Simulation summary

Within DD-PBE0 on HSE06 geometries, Li on Ga's site in wurtzite GaN (space group P63mc) (charge +1, spin 3/2, about Cs symmetry, nucleus: Ga with 4 N at 1.93 to 1.95 Å, 1.95 Å from the atom with the most spin, mean of 2 alike) (remark: a lower, rearranged state exists; the ground state is unsure) is found to have a CQ(⁶⁹Ga) of 13.7 MHz and a N↑ − N↓ in the atom's Voronoi cell of -0.004 electrons.
Within r²SCAN on HSE06 geometries, a gallium vacancy in monoclinic gallium sesquioxide (charge +1, spin 1, on the Ga site with 4 O at a mean 1.84 Å, about C1 symmetry, nucleus: Ga with 4 O at 1.80 to 1.99 Å, 6.39 Å from the atom with the most spin) (remark: a lower, rearranged state exists; the state is in doubt) is found to have a CQ(⁶⁹Ga) of 50.4 MHz and a N↑ − N↓ in the atom's Voronoi cell of -0.002 electrons.
Within PBEsol on HSE06 geometries, the lithium-hydrogen pair (Li_Zn–H_i) in indium gallium zinc oxide (space group P2/m) (Ga and Zn ordered in rows, charge +1, spin 1/2, about C1 symmetry, nucleus: Ga with 5 O at 1.85 to 2.10 Å, 1.98 Å from the atom with the most spin) is found to have a CQ(⁶⁹Ga) of 15.9 MHz and a N↑ − N↓ in the atom's Voronoi cell of -0.005 electrons.